First-principles data

Crystal	System	Theory	Remark	Result
Pd at the (11-21)[1-100] symmetric tilt grain boundary in hcp Ru	substituting on the most open Ru site, one solute atom per 0.84 nm²	DFT (r2SCAN)	this method missed its lab check	segregation energy ΔE_seg from a bulk Ru substitutional site (negative if bound) -0.27 eV
interfacial Mg at coincident Ru(0001)/TaN(0001) (WC type, Ta-terminated)	1 solute per 1.01 nm², 16:13 surface unit cell match, twist angle 13.9°, TaN strain 2.2% and 2.2%	DFT (PBEsol)	not checked against measurements; an idealized interface, with no sites tried inside the TaN	solute segregation energy to the lowest-energy site from a substitutional site in bulk Ru (negative if bound) -0.36 eV